{"formula": "WSe2", "case": "sheet", "xc": "r²SCAN", "electron affinity (EA) [eV]": 3.69}
{"formula": "Hf2ZrMoO8", "sg": "Amm2, No. 38", "xc": "revTPSS", "maximum spin magnetic moment on a single atom [μ_B]": 1.713}
{"formula": "GaAlAsSb", "sg": "R3m, No. 160", "xc": "LDA", "formation energy per atom [eV per atom]": -0.24}
{"formula": "(11-20) NiAs-type ZrTe surface", "case": "film thickness 5.5 Å", "xc": "LDA", "density of states N(E) averaged over approximately EF ± 0.4 eV [states/eV per atom]": 0.711}
{"formula": "(1 0 0) C11b NbSi2 surface", "case": "film thickness 6.6 Å", "xc": "PBE", "surface energy σ [J m-2]": 2.23}
{"formula": "(11-20) CaCdAsBr surface", "sg": "P-6m2, No. 187", "case": "film thickness 7.2 Å", "xc": "PBE+D3(BJ)", "electron affinity (EA) [eV]": 2.76}
{"formula": "TaNbN", "sg": "P3m1, No. 156", "xc": "PBEsol", "density of states N(E) averaged over approximately EF ± 0.2 eV [states/eV per atom]": 0.376, "average vF [10⁵ m/s]": 6.482, "modulus of rigidity (Hill average) [GPa]": 130.5, "VRH-averaged elastic modulus E [GPa]": 337.1, "second-order elastic constant C11 [GPa]": 460.0, "second-order elastic constant C12 [GPa]": 125.8}
{"formula": "(11-20) InBP2 surface", "sg": "P3m1, No. 156", "case": "film thickness 7.3 Å", "xc": "LDA", "electron affinity (EA) [eV]": 4.50}
{"formula": "Mg4Cd4S4Te3Se", "sg": "Imm2, No. 44", "xc": "r2SCAN+rVV10", "effective mass of electrons [m_0]": 0.20}
{"formula": "(1 0 0) Ti2Ni2In surface", "sg": "P42/mnm, No. 136", "case": "film thickness 10.3 Å", "xc": "PBEsol", "surface energy σ [J m-2]": 2.18}
{"formula": "(1 0 0) VTaO4 surface", "sg": "Cmmm, No. 65", "case": "film thickness 6.6 Å", "xc": "PBEsol", "calculated band gap [eV]": 0.00}
{"formula": "ordered In0.75Ga0.25As", "sg": "R3m, No. 160", "xc": "PBE", "lattice parameter a [Å]": 4.304, "unit-cell parameter c [Å]": 42.18}
{"formula": "NaYF4", "sg": "R-3m", "case": "(11-20) surface, 5.9 Å film", "xc": "PBE", "surface energy σ [J m-2]": 0.46}
{"formula": "V2NbB3", "sg": "P-3m1, No. 164", "xc": "PBE", "density of states N(E) averaged over approximately EF ± 0.4 eV [states/eV per atom]": 0.277}
{"formula": "ordered Hf0.5Ti0.5O2", "sg": "Pnc2, No. 30", "xc": "PBE", "ε(0)": 34.1, "measured": "Hf0.5Ti0.5O2 (Pbcn): static permittivity = 33.3 (ceramic, quenched (high) form)"}
{"formula": "(1 1 0) cubic GaN surface", "case": "film thickness 11.1 Å", "xc": "LDA", "calculated min. direct gap [eV]": 1.648, "measured": "bulk GaN (zincblende, F-43m): band gap = 3.3 eV (0 K)"}